Simulation summary

We ran RPBE on an iodine interstitial in Ni (nickel) in Fm-3m, #225 (ferromagnetic, most stable site, I takes a site of Ni and pushes that atom out, I next to 12 Ni, host Ni displaced off the lattice sites) and found that its Bader charge of I is -0.03 e, its Bader volume of I is 18.0 Å³, its magnetic moment of I is 0.03 μB and its change in total magnetic moment from the perfect crystal is -3.1 μB.
We ran r²SCAN on r²SCAN+rVV10 geometries on an I atom (in H2ISi; bonded to Si, and to Ga of the surface) of reacted SiH2I2 (split into H2ISi (on Ga and N) and I (on Ga)) on bare GaN(10-10) (coverage 1.01 per nm²) (remark: other products may be lower) and found that its Bader charge of I (ground state) is -0.48 e, its Bader charge of I (with the core hole, counting its charge) is 0.12 e and its adsorbate's gain of Bader electrons with the core hole (which overstates the charge transfer) is 0.27.
When an I atom (in a molecule with no bond to the surface; bonded to Hf; one of 4 alike) of intact adsorbed HfI4 on 1 ML H(fcc)/Ru(0001) (areal coverage of 0.99 per square nanometer) is calculated with r²SCAN on r²SCAN+rVV10 geometries (remark: a charge-transfer final state, so the main line may lie higher), the Bader charge of I (with the core hole, counting its charge) is 0.07 e and the adsorbate's gain of Bader electrons with the core hole (which overstates the charge transfer) is 0.55.
When an I atom (bonded to Hf) of intact adsorbed HfI4 on bare Ge(100), with buckled dimers (p(2×2)) (coverage 0.78 per nm²) is calculated with r²SCAN on r²SCAN+rVV10 geometries, the Bader charge of I (ground state) is -0.49 e.